First-principles data

Compound  Case  Theory  Remark  ¹⁷O NMR quadrupolar coupling parameter C_Q [MHz]
a-InGaZnO₄  O atom (bonded to 1 In, 1 Ga and 2 Zn; 3.03 Å from the defect) at an O vacancy (charge 0; the missing O was bonded to 1 In and 3 Zn; nearest metals Zn at 1.6 Å, In at 1.7 Å, Zn at 1.8 Å, Zn at 2.8 Å and Zn at 3.3 Å)  LAK on r2SCAN geometries  such values missed their lab check; a learned potential made the glass; includes a lasting rearrangement of the glass  2.06